Calculated properties

r²SCAN predicts that Cs3AcF7 (Cm) has a mean Cs Bader volume of 36.7 Å3, a mean Ac Bader volume of 22.5 Å3 and a mean F Bader volume of 18.3 Å3. r²SCAN gives YPd2Zn (Pmmn) a Drude plasma frequency of 5.16 eV, a root-mean-square Fermi velocity of 7.12 ×10⁵ m/s, an electrical resistivity times electron MFP of 13.6 ×10⁻¹⁶ Ω m², a lowest Drude plasma frequency of 4.13 eV, a largest principal plasma frequency of 6.12 eV and a ρλ product along the best axis of 10.4 ×10⁻¹⁶ Ω m². r²SCAN gives ZrRu5Ga4 (P4/mmm) a mean interband ε″ (800–2500 nm) of 18. r²SCAN gives YZn11 (I41/amd) a first-neighbor distance r(Zn–Zn) of 2.54 Å and a shortest Y–Zn distance of 3.21 Å. r²SCAN gives La2AgZn4Si3 (P-4m2) a bare Drude plasma energy of 2.89 eV, a lowest principal unscreened plasma frequency of 1.55 eV, a lowest bulk plasmon energy of 13.76 eV, a solar energy absorption of an opaque layer of 44 %, a visible light transmittance of a 10 nm film of 18 % and a hyperbolic bandwidth of 0.00 eV. r²SCAN predicts that BiSc4N2S (P-6m2) has a magnitude of the N quadrupole coupling constant of 0.043 MHz, a highest ν_NQR(N) of 0.032 MHz, a sulfur electric field gradient (V_zz) of 3.01 ×10²¹ V/m², an EFG asymmetry (S) of 0.00, a magnitude of the S quadrupole coupling constant of 5.05 MHz and a highest ν_NQR(S) of 2.53 MHz. r²SCAN gives Ti6SiSb2 (P-62m) a volume per atom of 17.8 Å^3/atom. r²SCAN+rVV10 predicts that C26H28N6O4S2 (P-1) has a number of electrons in occupied 2p states per N atom of 3.6, a VBM-referenced center of mass of the occupied N 2p partial DOS of -4.05 eV, a number of electrons in occupied 3p states per S atom of 2.6 and a VBM-referenced center of mass of the occupied S 3p partial DOS of -4.41 eV.